First-principles data

Calculations on Be on Al's site next to Zn on Al's site in wurtzite AlN (P63mc) (charge +1, spin 3/2, about Cs symmetry, nucleus: Al with 4 N at 1.87 to 1.90 Å, 1.89 Å from the atom with the most spin, mean of 2 alike) with HSE06 (remark: a lower, rearranged state exists; a state with opposed spins is lower; the ground state is unsure; the isotropic part lacks core polarization) yield a ²⁷Al isotropic hyperfine coupling constant of -9.11 MHz and an axial part b of the aluminum-27 hyperfine interaction (A∥ = A_iso + 2b) of 0.37 MHz.